Calculated properties

reaction 2 Zn(C2H5)2(g) + MoO2I2(g) → Mo(s) + 2 Zn(C2H5)I(g) + C2H4(g) + 2 CO(g) + 3 H2(g) by CCSD(T) with measured sublimation enthalpies -> enthalpy of reaction at 298 K 0.82 eV
reaction Ru(PhEt)(chd)(g) + 14 HCOOH(g) → Ru(s) + 28 CO(g) + 23 H2(g), PhEt: ethylbenzene, chd: 1,3-cyclohexadiene by CCSD(T) with measured sublimation enthalpies -> enthalpy of reaction at 298 K 20.18 eV